DFT results

At the r²SCAN with HSE06 band edges level, the V_Ag defect in silver sulfite [#14] (site 4e, (x, y, z) = (0.07, 0.02, 0.2), μ limit with the lowest defect E_form) (remark: further charges may be stable) shows a ΔEf(q = 0) with the Fermi energy at the VBM of 0.89 eV and a ΔEf(q = -1) with the Fermi energy at the VBM of 1.56 eV.
According to r²SCAN with HSE06 band edges, the F_O defect in LaY₇O₁₂ (lanthanum yttrium oxide) [#15] (8f position, fractional coordinates 0.13, 0.36, 0.03, synthesis conditions most favouring the defect) (remark: further charges may be stable) has a ΔEf(q = +1) with the Fermi energy at the VBM of -3.83 eV and a ΔEf(q = -1) with the Fermi energy at the VBM of 6.47 eV.
According to r²SCAN with HSE06 band edges, the Nᵢ defect in polar orthorhombic hafnium oxide [#29] (growth conditions giving the lowest defect formation energy) (remark: further charges may be stable) has a ΔEf(q = -3) with the Fermi energy at the VBM of 15.47 eV.
At the r²SCAN with HSE06 band edges level, the S_P defect in GaCdPS [#160] (growth conditions giving the lowest defect formation energy) shows a ΔEf(q = +1) with the Fermi energy at the VBM of -0.96 eV and a ΔEf(q = 0) with the Fermi energy at the VBM of 1.15 eV.